Computed values

We ran ωB97M-V//ωB97X-D3(BJ) on the unimolecular decomposition of HCN(g) to CH(g) and N(g) (parent molecule: hydrogen cyanide) (remark: not checked against measurements) and found that its BDE at 0 K is 9.65 eV. When the CH3 + CH2 dissociation channel of the isolated C2H5 molecule (parent molecule: ethyl radical) is calculated with r2SCAN-D4//ωB97X-D3(BJ) (remark: not checked against measurements), the BDE at 0 K is 4.03 eV. When the gas-phase dissociation AlH2(OSiMe3) → AlH2 + OSiMe3 is calculated with PBE0-D3(BJ)//ωB97X-D3(BJ) (remark: not checked against measurements), the BDE at 0 K is 5.51 eV. We ran r2SCAN-D4//ωB97X-D3(BJ) on the unimolecular decomposition of HNiPr2(g) to (CH3)2CHNHC(CH3)2(g) and H(g) (parent molecule: diisopropylamine) (remark: not checked against measurements) and found that its BDE at 0 K is 3.53 eV.